First-principles data

A surface Hf atom (bonded to 6 O; 2.1 Å below the adsorbate-free surface's top heavy atom) beside the adsorbed product of the step O-H* + (O)2Hf(NMe2)2* → (O)3Hf(NMe2)* + HNMe2 (earlier: Hf(NMe2)4 binds at O-H and loses NMe2 as HNMe2, then the grafted group loses NMe2 as HNMe2 to another O-H) on hydroxyl-covered monoclinic HfO₂(-111) with OH densities of 2.3 nm⁻² (terminal) and 2.3 nm⁻² (bridging) (θ = 0.76 nm⁻²) was studied in r2SCAN ΔSCF on r2SCAN+rVV10 geometries (remark: its lab check passed, but had no case like this; the product may have lower forms; less sure for a transition metal in a compound), where its Hf 4f7/2 binding energy shift relative to the substrate peak equals -0.03 eV, its initial-state part of BE(Hf 4f7/2) − BE(substrate Hf 4f7/2) equals -0.13 eV and its final-state term of ΔE_B(Hf 4f7/2) relative to the substrate peak equals 0.10 eV.
CH₂NH(ads) → CH₂N(ads) + H(ads) on the Pt(111) surface was studied in r2SCAN+rVV10//rev-vdW-DF2 (remark: the same calculation in rev-vdW-DF2 missed its lab check), where its E_TS − E_IS, with the adsorbed reactant as initial state equals 1.33 eV and its apparent activation barrier, referenced to the gas-phase reactant equals -0.58 eV.
Within rev-vdW-DF2, the reaction Al(CH3)(Cp)* → Al(CH3)* + (Cp)* on Al/Sc-terminated Al3Sc(111) (remark: this method puts whole depositions too far uphill) is found to have a surface reaction energy ΔE, each adsorbate in its own cell of -0.92 eV.
the aqueous cleavage of the Si-O bond of Si(CH3)2F-OSiH3 (a cluster model of a low-k organosilicate) by HF2⁻ (3 further explicit waters, etchant at 1 mol/L, associative path) was studied in LC-ωPBE-D3(BJ)/SMD//B3LYP-D4 (remark: this method missed its lab check; the change with temperature is unreliable), where its base-10 logarithm of the per-bond Eyring rate in s⁻¹ at 80 °C and an etchant concentration of 1 mol L⁻¹ equals 1.5.
Within r2SCAN, B at the Σ7 (321)[-111] symmetric tilt grain boundary in fcc Rh (interstitial, 3.7 solute atoms per nm²) is found to have a minimum B-Rh internuclear distance of 2.16 Å, a boron solute charge by Bader partitioning of 0.12 e and a segregation-induced normal expansion of the grain boundary, relative to the undecorated boundary of 0.13 Å.
Within harmonic transition-state theory on rev-vdW-DF2, the SiFI₃* → SiI₃* + F* step on the Si-terminated RhSi(011) slab (MnP prototype, axes b < a < c) (remark: this method missed its lab check on barriers; the path may rise further; only an estimate, as no saddle converged; a reactant or product has no intact minimum; further bonds break past the saddle) is found to have a log10(k_f/s⁻¹) at 200 °C of 9.0, a log10(k_f/s⁻¹) at 300 °C of 9.6, a log10(k_f/s⁻¹) at 400 °C of 10.1 and a log10 of the reactive sticking probability at 300 °C of -0.4.
Within RPBE on r2SCAN+rVV10 geometries, individual Re atom on substrate-free graphene with an isolated C monovacancy (remark: not checked against measurements; assumes that the spin changes freely; leaving the opening costs more) is found to have a cross-layer diffusion barrier starting at the landing site of 3.82 eV.
Within r2SCAN-D4//ωB97X-D3(BJ), the gas-phase ion-pair formation e⁻ + CH3Cl → CH2Cl⁺ + H⁻ + e⁻ (remark: not checked against measurements) is found to have an E_th (thermochemical, 0 K) of 12.23 eV.
The reaction N-H* + GeCl4 → N-GeCl3* + HCl on amorphous Si₂N₂O (1.7 NH₂/nm², 3.4 OH/nm², 3.4 NH/nm²) (surface cell area 1.18 nm², p = 10 Pa) was studied in transition-state theory on optB88-vdW//r2SCAN+rVV10 (remark: r2SCAN+rVV10 missed its lab check on sticking probabilities; includes a surface proton's move; its edge-sharing tetrahedra may be unusually reactive; one patch of a glass that a learned potential made; the slab has a lower form), where its activation energy for reaction out of the adsorbed state from the Arrhenius equation at 250 °C equals 0.66 eV and its log10 of the surface reaction rate constant relative to the adsorbed state, k in s⁻¹, T = 250 °C equals 6.3.
Tetrakis(tert-butoxo)hafnium adsorbed on a full inhibitor layer of trimethoxy(propyl)silane (bound by Si(nPr)(OMe)3 + H* → SiC5H13O2* + CH4O; 2.8 per nm²), less one molecule per cell, on amorphous SiO2 with 4.1 OH per nm² (1.45 nm² cell) was studied in HSE06-D3(BJ)//r2SCAN+rVV10 (remark: not checked against measurements; crowded by its periodic images; one patch of a glass that a learned potential made; the slab has a lower form), where its molecular adsorption energy (negative if bound) equals -1.02 eV.
An O atom (neighbours Ga at 1.87 Å (which has 4 O), Ga at 1.93 Å (5 O), In at 2.09 Å (5 O); 2.91 Å from the defect) at an O vacancy holding one H (charge +1; as H on metal; the missing O was bonded to 2 In and 1 Ga; nearest metals Ga at 1.8 Å, In at 2.2 Å, In at 3.0 Å, Ga at 3.7 Å and Ga at 3.7 Å) in amorphous InGaZnO₄ was studied in HSE06 on r2SCAN geometries (remark: such values missed their lab check; a learned potential made the glass), where its ¹⁷O quadrupolar coupling constant C_Q equals 4.59 MHz and its quadrupolar asymmetry parameter η_Q equals 0.21.
Within ωB97X-D3(BJ), gaseous MoCp2Me2⁻ (doublet, anion of: bis(cyclopentadienyl)dimethylmolybdenum) is found to have a Hirshfeld charge of the molybdenum atom of 0.48 e, a least positive Hirshfeld charge on one cyclopentadienyl ligand of -0.48 e, a most positive Hirshfeld charge on one cyclopentadienyl ligand of -0.36 e, a sum of Hirshfeld atomic charges within each CH3 ligand of -0.32 e, a Hirshfeld spin population on the Mo atom of 0.69 and a lowest Hirshfeld spin population on one cyclopentadienyl ligand of 0.06.